amorphous InGaZnO4 of low density (5.24 g/cm³), O atom (bonded to 3 In and 1 Zn; 3.22 Å from the defect) at an O vacancy holding one H (charge +1; as H on metal; the missing O was bonded to 2 In and 1 Ga; nearest metals Ga at 1.8 Å, In at 2.3 Å, In at 2.4 Å, Ga at 3.3 Å and In at 3.4 Å) by HSE06 on r²SCAN geometries (remark: such values missed their lab check; a learned potential made the glass; the sign means little, as η is near 1) => NQCC C_Q for ¹⁷O 2.76 MHz
MgO, Au atom occupying a Mg lattice site (AuMg), N_defect = 1e20 cm^-3, charge state -1, free-carrier scattering omitted by r²SCAN + T-matrix and Boltzmann transport (remark: this method missed its lab check on dopants that give free carriers) => average phonon-defect relaxation rate 1/τ at 2 THz, mass mismatch only 12 ns⁻¹, average phonon-defect relaxation rate 1/τ at 3 THz, mass mismatch only 560 ns⁻¹, average phonon-defect relaxation rate 1/τ at 4 THz, mass mismatch only 170 ns⁻¹, average phonon-defect relaxation rate 1/τ at 6 THz, mass mismatch only 46 ns⁻¹, average phonon-defect relaxation rate 1/τ at 8 THz, mass mismatch only 27 ns⁻¹, average phonon-defect relaxation rate 1/τ at 12 THz, mass mismatch only 22 ns⁻¹
the gas-phase ion-pair formation e⁻ + PdCp(NH2) → Pd(NH2)⁺ + Cp⁻ + e⁻ by r²SCAN-D4//ωB97X-D3(BJ) (remark: not checked against measurements) => thermochemical threshold at 0 K 8.55 eV
amorphous SiO2 with 4.1 F per nm², etch step (*O)SiF3 + HF(g) → *OH + SiF4(g) (HF breaking the last Si-O back bond; once the site has reacted with 1 HF), at the Si that starts bonded to F at 1.56, F at 1.57, F at 1.57 and O at 1.61 Å, whose 1.61 Å bond breaks, 1.45 nm² cell by RPBE//r²SCAN+rVV10 (remark: r2SCAN+rVV10 missed its lab check on barriers; one patch of a glass that a learned potential made; one site of one small amorphous model; the surface is metastable, as it has a lower form) => barrier height ΔE‡ above the adsorbed pre-reaction complex 1.17 eV, E(TS) − E(separated reactants) 1.14 eV, reverse activation energy relative to the adsorbed products 1.36 eV
neutral Se atom interacting with a neutral Sr atom in vacuum, lowest potential curve found, separated-atom asymptote set to zero by scalar-relativistic Hartree-Fock (remark: not checked against measurements) => pair interaction energy at an interatomic distance of 2.2 Å 0.251 eV, pair interaction energy at an interatomic distance of 2.4 Å -1.017 eV
reaction Ru(cymene)* → Ru(cyclo[C(CH(CH3)2)CHCHC(CH2)CHCH])* + H* on Ru(0001), cymene: p-cymene by optB88-vdW//rev-vdW-DF2 (remark: the same calculation in rev-vdW-DF2 missed its lab check) => activation energy from the adsorbed reactant 0.98 eV
amorphous Ga-Zn mixed oxide with a molar Ga-to-Zn ratio of 1:2, Zn atom (bonded to 4 O; 3.95 Å from the defect) at an O vacancy holding two H (charge 0; as two H on metals; the missing O was bonded to 2 Ga and 1 Zn; nearest metals Ga at 1.8 Å, Zn at 2.0 Å, Zn at 2.5 Å, Zn at 2.6 Å and Zn at 3.5 Å) by r2SCAN (remark: not checked against measurements; a learned potential made the glass; includes a lasting rearrangement of the glass; with the core hole its sign may differ) => initial-state ΔBE(Zn 1s) vs. the Zn mean in the defect-free film -0.05 eV, Zn 1s binding energy shift in the initial-state approximation, relative to the same atom without the defect -0.02 eV
gaseous TiOF, name: fluorooxotitanium by r²SCAN-D4//ωB97X-D3(BJ) (remark: not checked against measurements; an electronic state is unsure; a ground state's spin is unsure) => adiabatic electron affinity (EA_a) 1.49 eV
TiC (Fm-3m), interstitial Mg by RPBE on r²SCAN geometries (remark: not checked against measurements; it pushes an atom of C off its site) => solution energy of Mg relative to bulk Mg 7.02 eV
distorted form of the adsorbate-free c-TaN(100) surface, C atom (bonded to H and 2 C, and to Ta of the surface; C-C 1.49 Å, C-surface Ta 2.32 Å) of intact adsorbed pyridine, surface coverage 0.65 nm⁻² by PBEsol ΔSCF on r²SCAN+rVV10 geometries (remark: not checked against measurements; the thin slab distorts; the surface is metastable, as it has a lower form; the slab is probably too thin, so it may be 0.4 eV off) => core-level C 1s binding-energy shift (relative to C bonded to H and 2 C in gaseous pyridine, 1.39 and 1.39 Å from its heavy neighbours, after adding the adsorbate-free surface's work function) -3.26 eV
hydroxylated monoclinic HfO2(-111), with 2.3 terminal OH and 2.3 bridging OH per nm², reaction O-HfBr3* + H2O → O-HfBr2(OH)* + HBr (co-reactant's ligand exchange; following O-H* + HfBr4 → O-HfBr3* + HBr; the grafted Hf is bonded to two O and one OH of the surface), 1.31 nm² cell by rev-vdW-DF2//r²SCAN+rVV10 (remark: not checked against measurements) => adsorption energy prior to reaction, negative for binding -1.55 eV
clean Ge(001)-2×1, reaction Sn (adatom) + Ge (top layer) → Sn (top layer) + Ge (adatom) (an adatom's exchange into the top layer), 2.56 nm² cell by r²SCAN+rVV10 => change in the calculated reaction energy on including ZPE -0.01 eV
polar orthorhombic (Pca21) HfO2 with Yb on 6.25% of the cation sites and compensating vacancies on 1.56% of the O sites, stress-free, one quasi-random Hf30Yb2O63 cell, uniform polarization reversal with the polar and spacer layers swapping roles by LDA (remark: not checked against measurements) => energy difference between the reversed and initial states at fixed dopant positions 15.9 meV per formula unit, Psp (half the switching charge along c) 52.0 μC cm⁻²
gas-phase dissociation Se(OH)(OMe)⁻ → Se(OMe) + OH⁻ by ωB97M-V//ωB97X-D3(BJ) (remark: not checked against measurements) => energy change on dissociation at 0 K 1.83 eV
cristobalite-like GeSe2 (No. 122), Al atom occupying a Ge lattice site (AlGe) by r²SCAN+rVV10 => N_unpaired (q = 0) 1, N_unpaired (q = -1) 0.0
SnClBr3 → SnClBr2 + Br (gas phase) by r²SCAN-D4//ωB97X-D3(BJ) (remark: not checked against measurements) => dissociation energy at 0 K 2.91 eV